Computed values

DFT-HSE06 run on orthorhombic La3BiO6 [Cmcm], temperature: 300 finished: HSE06 κ_ph(300 K) along the crystallographic c axis from the Peierls–Boltzmann equation = 5.36 W/m·K